the aqueous conversion of [Hf(HPO4)2(OH)(H2O)2]⁻ (pentagonal bipyramidal, singlet, ligand bound by 4 phosphoryl O, protonated at phosphoryl O ×2) to [Hf(HPO4)(H2PO4)(OH)2(H2O)4]⁻ (dodecahedral, singlet, ligand bound by 2 phosphoryl O, protonated at phosphoryl O ×3), balanced by liquid water; ligand, in any protonation state: phosphate by ωB97M-V/SMD//B3LYP-D4 with 12 explicit outer waters and a learned potential's vibrations (remark: not checked against measurements; unsure by about 10 kJ/mol) => standard Gibbs energy change (ΔG°, 25 °C) 21.0 kJ mol⁻¹
Cu (copper) (space group Fm-3m), periodically ordered alloy containing 1 Zr_Cu per 16 Cu lattice sites, Cu15Zr (neutral, Fmmm), loaded in tension along [110] with the transverse and shear stresses relaxed by r2SCAN => spacing of the Cu-Cu neighbours stretched most by the load at 6.2% strain in tension 2.719 angstrom, spacing of the Cu-Cu neighbours stretched most by the load at 7.5% strain in tension 2.766 angstrom, spacing of the Cu-Cu neighbours stretched most by the load at 10% strain in tension 2.853 angstrom
hydroxylated α-Al2O3(0001) (15.3 bridging OH/nm²), band of the O-H stretch of OH bonded to two Al (mixed with the O-H stretch of weakly hydrogen-bonded OH bonded to two Al; one mode per cell) at the reacting site before the step O-H* + (O)2MoF4* → (O)3MoF3* + HF (earlier: MoF6 binds at O-H and loses F as HF, then the grafted group loses F as HF to another O-H), cell area 1.4 nm² by r2SCAN+rVV10 (remark: such values missed their lab check in r2SCAN+rVV10; rough for a hydrogen-bonded group) => 0→1 transition wavenumber (Morse oscillator estimate) 3606 cm-1
interphase-boundary diffusion of F along coincidence-matched W(110)/N-terminated TiN(111), 14:13 surface unit cells, twist angle 0.8°, in-plane strain in TiN of 0.8% and -2.2% by PBEsol (remark: the same calculation in r2SCAN missed its lab check; an idealized interface; metastable, as the host can rebuild around the defect) => [-111] diffusion activation energy, migration plus any defect formation 2.93 eV, [1-12] diffusion activation energy, migration plus any defect formation 2.93 eV, minimum activation energy over directions, referenced to bulk diffusion 1.89 eV, Qgb − Qv + E_seg (minimum over directions, E_seg < 0 for segregation) -1.34 eV
the reaction (CH3)2NNH2* → N(CH3)2* + NH2* on Ir(111) precovered with 7.8 CO per nm², 1.03 nm² cell by harmonic transition-state theory on RPBE//rev-vdW-DF2 (remark: the layer rearranges into a higher form than its reference, and a lower one may exist; any barrier to entering the layer is left out; may be too fast, as any rise to the separated fragments isn't counted) => common logarithm of the reaction probability per surface collision from the gas phase at 300 °C, layer blocking not included -21.8
(101) face of α-cristobalite (SiO2) bearing 4.9 single silanols (≡Si–OH) per square nanometre, reaction O-Zr(NEtMe)3* + H2O + H2O → O-Zr(NEtMe)2(OH)* + HNEtMe + H2O (co-reactant's ligand exchange; following O-H* + Zr(NEtMe)4 → O-Zr(NEtMe)3* + HNEtMe; the grafted Zr is bonded to one O and one OH of the surface), 1.63 nm² supercell by HSE06-D3(BJ)//r2SCAN+rVV10 (remark: not checked against measurements) => co-adsorption energy of both molecules before reaction, negative if bound -1.29 eV, reaction energy from separated reactants to separated products at the most favorable site found -0.59 eV
gas-phase ligand-exchange reaction AlHF2 + BH3 → AlH2F + BH2F by PW6B95-D3(BJ)//ωB97X-D3(BJ) (remark: not checked against measurements) => ΔrH(298 K) 31.0 kJ mol⁻¹
Mo2C (space group Pbcn), Cl trapped at a vacancy of C, Cl next to 6 Mo, including the vacancy's formation, Cl taken from Cl2 gas, removed C referred to the pure element by r2SCAN+rVV10 on rescaled r2SCAN geometries (remark: not checked against measurements) => E_sol (no ZPE) 4.30 eV, solution energy E_sol with r²SCAN ZPE 4.35 eV
an extra Mo atom in amorphous GeS2, Fermi level at mid-gap by HSE06 on r2SCAN geometries (remark: not checked against measurements; a learned potential made the glass; no lower charge was tried; the guest binds to a flaw of the glass in some cells) => energetically favoured charge state 0.00 e
reaction of F⁻ with the SiH2(SiH2)5 ring in water breaking its SiH2-SiH2 Si-Si bond (cluster model of amorphous Si), with 3 extra explicit water molecules and 1 M etchant, via an associative route by LC-ωPBE-D3(BJ)/SMD//B3LYP-D4 (remark: this method missed its lab check) => Gibbs free energy barrier at 25 °C (largest rise from the reactants or any preceding minimum) 116.0 kJ mol⁻¹, base-10 logarithm of the per-bond Eyring rate in s⁻¹ at 25 °C and an etchant concentration of 1 mol L⁻¹ -7.5
hexagonal lanthanum oxide, substitutional germanium on the lanthanum site, net charge -3 e by r2SCAN => Bader charge of one La atom 5.7 Å from the defect center 2.07 e, Bader charge of one La atom 5.8 Å from the defect center 2.07 e
fluorine-terminated silicon (110) with one Si-F bond per top-layer atom, etch step Cl2(g) → Cl (on a further Si and its neighbour Si) + Cl (on the site's own Si), with the surface's Si-Si parted (the first reaction of Cl2 near the Si-Si chain bond of (*Si)(*SiF)2SiF), 1.25 nm² surface cell by transition-state theory on rev-vdW-DF2//r2SCAN+rVV10 (remark: r2SCAN+rVV10 missed its lab check on barriers; a higher saddle may lie on the way; another bond may react more easily) => log10 of the reaction rate per free site in s⁻¹ from the gas phase at 1 Torr and 25 °C -6.7, log10 of the reaction rate per free site in s⁻¹ from the gas phase at 1 Torr and 250 °C -3.0, log10 of the reaction rate per free site in s⁻¹ from the gas phase at 1 Torr and 600 °C -0.8, log base 10 of the per-second reaction rate constant of the adsorbed species at 25 °C -0.4, log base 10 of the per-second reaction rate constant of the adsorbed species at 250 °C 4.7
the reactant complex of the gas-phase protolysis Ti(N(CH3)2)3Cp + CH3OH → Ti(N(CH3)2)2(CH3O)Cp + HN(CH3)2, singlet by ωB97X-D3(BJ) => H–N separation for the bond created by the reaction 1.90 angstrom, MBO of the H–N bond that forms in the reaction 0.06
Pd2Si (palladium silicide) (space group P-62m), B bound to the Si vacancy, minimum-energy Si site, B bound to 9 Pd, vacancy formation energy included, B source α-rhombohedral B, removed Si relative to the element by r2SCAN (remark: not checked against measurements) => E_sol (no ZPE) 1.78 eV
clean Ta(110) single-crystal surface, ordered monolayer of the carboxylic acid C12H22O2 (R-COOH → RCOO* + ½ H2, R = undec-10-enyl) by BEEF-vdW on rev-vdW-DF2 geometries (remark: this kind of calculation missed its lab check; at one density or more, a carboxylate has bent over, and binds through its carbon too) => energetically most favorable coverage on a per-molecule basis (out of 3.72, 4.35 and 5.21) 3.72 molecules/nm²
IrAl (space group Pm-3m), vacancy-mediated ruthenium diffusion, from substitutional Ru on the Al sublattice plus an Al vacancy, the most stable pair having Ru on an Ir site by RPBE on r2SCAN geometries (remark: not checked against measurements; the host rearranges differently round the pair and the lone vacancy) => binding energy of the solute–vacancy pair (positive values mean binding) 0.06 eV
hydroxylated monoclinic HfO2(-111) (2.3 terminal and 2.3 bridging OH per nm²) with OH replaced by F at 4.6 per nm², recoil ejection of Hf from the surface, kick along the outward normal to the Hf atom, which has 5 Hf-O and 2 Hf-F bonds to the surface and lies 1.19 Å below the highest atom, 1.31 nm² cell at 0 K, one trajectory after a recoil of 22.85 eV, the departing fragment being the kicked atoms with any ligands that hung on them, less any that have broken away by r2SCAN molecular dynamics => m_sph of the departing fragment at t = 134.2 fs 0.00 μB, m_sph of the departing fragment at t = 172.46 fs 0.00 μB, m_sph of the departing fragment at t = 203.73 fs 0.00 μB, m_sph of the departing fragment at t = 240.24 fs 0.00 μB
diffusion of the pair of substitutional S and a vacancy on Ni sites along the (011) twin boundary in MnP-type NiSi by PBEsol (remark: not checked against measurements; a path might leave an antisite behind) => ΔEm ([100]) 2.29 eV, migration barrier along the easiest direction, referenced to bulk 0.32 eV, migration barrier in the easiest direction minus the bulk's, plus the segregation energy -0.38 eV
reaction Ru(PhEt)(chd)(g) + 5/2 CH3OH(g) → Ru(s) + 7 C2H4(g) + 5/2 CO(g), PhEt: ethylbenzene, chd: 1,3-cyclohexadiene by ωB97M-V with measured sublimation enthalpies (remark: this method missed its lab check) => ΔH(298 K) of reaction 3.81 eV
wurtzite aluminum nitride, nitrogen self-interstitial, spin magnetic moments of 0 and 1 μB in charge states +3 and +2, respectively by DD-r2SCAN (remark: such values missed their lab check) => classical (Franck-Condon) emission energy for radiative electron capture at charge +3 4.39 eV, vertical excitation energy from the VBM to the defect level, initial charge state +3 2.26 eV
the aqueous oxidation of the Ge-Ge bond of Ge(OH)2-Ge on an edge of a ten-atom cage cut from germanium and capped with H, as on a (100) face (a cluster model of germanium) by HO2⁻, 3 further explicit waters, etchant at 1 mol/L, multistep oxidation by PBE0-D3(BJ)/SMD//B3LYP-D4 (remark: this method missed its lab check) => Gibbs free energy of the reactant complex relative to the separated reactants at 25 °C -2.0 kJ mol⁻¹, Gibbs energy of activation Δ‡G for TS1 measured from the isolated reactants (formation of the Ge-O bond, 25 °C) 40.1 kJ mol⁻¹, ΔG(INT) vs. separated reactants (adduct, 25 °C) 19.9 kJ mol⁻¹, G(TS2) − G(separated reactants) for Ge–O bond making, Ge–Ge and O–O bond breaking and H transfer at 25 °C 54.3 kJ mol⁻¹, Gibbs free energy of the product complex relative to the separated reactants at 25 °C -343.1 kJ mol⁻¹
gaseous Ga(NH2)(NHtBu)2, name: amidobis(tert-butylamido)gallium by binary-encounter-Bethe (BEB) theory on G0W0 levels//ωB97X-D3(BJ) (remark: not checked against measurements) => electron impact energy at maximum σ_ion 74 eV
gas-phase channel e⁻ + Co(CO)(NO)·C5H5N → Co(CO)(NO) + C5H5N•⁺ + 2 e⁻, py: pyridine by r2SCAN-D4//ωB97X-D3(BJ) (remark: not checked against measurements) => thermochemical reaction threshold ΔE(0 K) 10.33 eV
amorphous In-Zn mixed oxide with a molar In-to-Zn ratio of 1:3, O atom (bonded to 1 In and 2 Zn; 3.21 Å from the defect) at interstitial H (charge +1; as a hydroxyl; nearest metals Zn at 2.3 Å, Zn at 2.4 Å, In at 2.6 Å, In at 2.8 Å and In at 2.9 Å) by HSE06 on r2SCAN geometries (remark: such values missed their lab check; a learned potential made the glass) => ¹⁷O quadrupolar coupling constant C_Q -2.04 MHz
bixbyite In2O3 exposing an adsorbate-free (111) plane, surface In atom (bonded to 4 O, and to O of the adsorbate; 0.9 Å below the adsorbate-free surface's top heavy atom) beside adsorbed atomic O, 0.56 nm⁻² coverage by HSE06 ΔSCF on r2SCAN+rVV10 geometries (remark: its calibration, in a metal, may not carry over; a bond of the surface opens) => binding energy Eb of the indium 3d5/2 level with respect to the vacuum level of the surface without adsorbates (calibrated to one measured line) 449.12 eV
interstitial O in amorphous In-Ga-Zn-O with an In:Ga:Zn atomic ratio of 1:2:1, at a site where it rests at charge 0 as a peroxide ion, with O bonded to In at 2.11 Å, In at 2.21 Å, and O bonded to Zn at 2.03 Å, Zn at 2.21 Å, In at 2.25 Å by DD-PBE0 (remark: a learned potential made the glass; not checked against measurements, and a related check on crystals missed; a single hole may be bound too weakly; one site in one model) => effective electron–electron correlation energy U -1.38 eV
[Ce(C6H8N3O2)(H2O)7]2+ (solvent: water), tricapped trigonal prismatic, doublet, ligand bound by 1 amine N and 1 carboxyl O, protonated at ring N; ligand, in any protonation state: L-histidinate by B3LYP-D4/C-PCM with no outer waters => maximum harmonic frequency ω_max 3842 cm-1
Mo_5 cluster on the clean GaN(10-10) surface, most stable structure located, not reacted with the substrate by r2SCAN+rVV10 (remark: this method missed its lab check; the intact adatom is only metastable; rests on an intact structure that is metastable against reacting with the surface) => E_detach (one atom to an isolated adatom) 1.97 eV
OH-terminated a-InGaZnO4, reconstructed, with 3.4 Cl/nm² substituted for OH, recoil ejection of Zn from the surface, Zn launched straight out along the surface normal, E_recoil = 14.59 eV, 3×Zn-O + 1×Zn-Cl bonds, 1.79 Å under the highest atom, A = 1.16 nm², T = 0 K, one run by r2SCAN molecular dynamics (remark: a learned potential made the glass) => increase in potential energy at t = 8.22 fs 0.80 eV, increase in potential energy at t = 16.91 fs 1.94 eV, increase in potential energy at t = 24.41 fs 2.06 eV, increase in potential energy at t = 33.41 fs 2.68 eV, increase in potential energy at t = 43.91 fs 4.24 eV, increase in potential energy at t = 54.41 fs 5.80 eV
first transition state for acid hydrolysis with H3O⁺ of the GeO2 cluster model Ge(OH)3-OGe(OH)3 at its Ge-O bond, in water, 1 further explicit water, etchant at 1 mol/L, associative path; at this point: Ge-O forms by ωB97M-V/SMD//B3LYP-D4 => Wiberg bond order (WBO) of the germanium–oxygen bond to the leaving group 0.73, IAO charge on the central Ge atom 1.79 e, IAO atomic charge on the departing O atom -0.93 e, WBI of the forming Ge–O bond 0.09
elementary step CH3CH(CH3)OH* → CH3CH(CH3)O* + H* on PF3-covered Rh(111) with 3.0 preadsorbed PF3 per nm², surface cell area 1.01 nm² by rev-vdW-DF2 (remark: this method missed its lab check on clean surfaces' barriers) => ETS − EIS, with the adsorbed reactant as initial state 0.88 eV, change in apparent activation energy relative to the clean surface, both measured from the gas phase -0.08 eV
a-Ta2O5 (4.7 OH/nm²), surface O atom (bonded to 2 Ta; 1.9 Å below the adsorbate-free surface's top heavy atom) beside the adsorbed product of the step O-Ti(NMe2)3* + H2O → O-Ti(NMe2)2(OH)* + HNMe2 (earlier: Ti(NMe2)4 binds at O-H and loses NMe2 as HNMe2), 0.79 nm⁻² coverage by PBEsol ΔSCF on r2SCAN+rVV10 geometries (remark: its lab check passed, but had no case like this; one small patch, and a learned potential made the glass; the surface is metastable, as it has a lower form; the product may have lower forms) => binding energy Eb of the oxygen 1s level with respect to the vacuum level of the surface without adsorbates (calibrated to one measured line) 535.03 eV, O 1s chemical shift referenced to the substrate's own O 1s line -0.31 eV